Q: What does r2SCAN give for Sc3Te (Cmcm)?
A: The Debye temperature ΘD from the average sound velocity is 332.7 K.